Computed values

Within PBEsol, Cs₃LaSc₂S₆ (No. 8) is found to have an average electronic part of the relative permittivity of 5.715 and a static refractive index n(0) averaged over directions of 2.391.